First-principles data

Task: estimate the rVV10 result for trigonal GaSnInF6 [P3].
Answer: E_f -2.40 eV per atom

Q: What does PET-OMAD-S (machine-learned potential) give for monoclinic Y2In3SbTe6 [Cm]?
A: The E_f is -0.66 eV per atom.